r2SCAN+rVV10 run on CsCaHCl2 in P4/mmm, no. 123 finished: electron effective mass mn* (density of states) = 1.2 m₀, effective density of states in the conduction band at 300 K = 3.5e+19 cm^-3, E_CB2 − E_CB1 = 0.98 eV, hole effective mass = 0.98 m₀, hole DOS effective mass = 1.2 m₀, effective valence band density of states (300 K) = 3.5e+19 cm^-3
r2SCAN+U run on NaCoH2BP2O9 in P21/c finished: electron effective mass mn* (density of states) = 20 m₀, effective density of states in the conduction band at 300 K = 2.3e+21 cm^-3, energy offset of the next same-spin conduction band = 0.00 eV, energy separation to the opposite-spin conduction band minimum = 1.26 eV, hole effective mass = 19 m₀, hole DOS effective mass = 8.0 m₀
r²SCAN run on SrAl2(PO4)2F2 in P212121, no. 19 finished: electron effective mass mn* (density of states) = 0.64 m₀, effective density of states in the conduction band at 300 K = 1.3e+19 cm^-3, E_CB2 − E_CB1 = 0.40 eV, hole effective mass = 9.5 m₀, hole DOS effective mass = 9.3 m₀, effective valence band density of states (300 K) = 7.1e+20 cm^-3
r²SCAN run on chalcopyrite magnesium silicon nitride finished: electron effective mass mn* (density of states) = 0.42 m₀, effective density of states in the conduction band at 300 K = 6.9e+18 cm^-3, E_CB2 − E_CB1 = 0.85 eV, hole effective mass = 1.8 m₀, hole DOS effective mass = 4.4 m₀, effective valence band density of states (300 K) = 2.3e+20 cm^-3
r²SCAN run on CuCoHfS4 in Imma, no. 74 finished: electron effective mass mn* (density of states) = 1.9 m₀, effective density of states in the conduction band at 300 K = 6.5e+19 cm^-3, E_CB2 − E_CB1 = 0.00 eV, hole effective mass = 0.95 m₀, hole DOS effective mass = 2.0 m₀, effective valence band density of states (300 K) = 7e+19 cm^-3
r²SCAN run on SmTbEr2N4 in P2/m finished: electron effective mass mn* (density of states) = 0.45 m₀, effective density of states in the conduction band at 300 K = 7.6e+18 cm^-3, E_CB2 − E_CB1 = 0.01 eV, hole effective mass = 0.49 m₀, hole DOS effective mass = 0.98 m₀, effective valence band density of states (300 K) = 2.4e+19 cm^-3
r2SCAN+rVV10 run on C17H15IO2S in P-1, no. 2 finished: electron effective mass mn* (density of states) = 5.1 m₀, effective density of states in the conduction band at 300 K = 2.9e+20 cm^-3, E_CB2 − E_CB1 = 0.05 eV, hole effective mass = 5.1 m₀, hole DOS effective mass = 5.4 m₀, effective valence band density of states (300 K) = 3.2e+20 cm^-3
r2SCAN+U run on K4PaU3O12 in Im-3m finished: electron effective mass mn* (density of states) = 6.0 m₀, effective density of states in the conduction band at 300 K = 3.7e+20 cm^-3, energy offset of the next same-spin conduction band = 0.00 eV, hole DOS effective mass = 47 m₀, effective valence band density of states (300 K) = 8.1e+21 cm^-3, valence-band separation Ev1 − Ev2 within the VBM spin channel = 0.00 eV
r2SCAN+U run on Ca2UF8 in I4/mmm, no. 139 finished: electron effective mass mn* (density of states) = 23 m₀, effective density of states in the conduction band at 300 K = 2.7e+21 cm^-3, energy offset of the next same-spin conduction band = 0.15 eV, energy separation to the opposite-spin conduction band minimum = 1.11 eV, hole DOS effective mass = 33 m₀, effective valence band density of states (300 K) = 4.7e+21 cm^-3
r²SCAN run on LaGeS3 in P21/c finished: electron effective mass mn* (density of states) = 1.9 m₀, effective density of states in the conduction band at 300 K = 6.4e+19 cm^-3, E_CB2 − E_CB1 = 0.03 eV, hole effective mass = 1.2 m₀, hole DOS effective mass = 1.2 m₀, effective valence band density of states (300 K) = 3.5e+19 cm^-3
r²SCAN run on AgGeF5 in C2/c, no. 15 finished: electron effective mass mn* (density of states) = 0.55 m₀, effective density of states in the conduction band at 300 K = 1e+19 cm^-3, E_CB2 − E_CB1 = 3.52 eV, hole effective mass = 27 m₀, hole DOS effective mass = 28 m₀, effective valence band density of states (300 K) = 3.7e+21 cm^-3
r²SCAN run on ponomarevite (K4Cu4OCl10) finished: electron effective mass mn* (density of states) = 11 m₀, effective density of states in the conduction band at 300 K = 9.2e+20 cm^-3, energy offset of the next same-spin conduction band = 0.00 eV, hole effective mass = 20 m₀, hole DOS effective mass = 11 m₀, effective valence band density of states (300 K) = 9.7e+20 cm^-3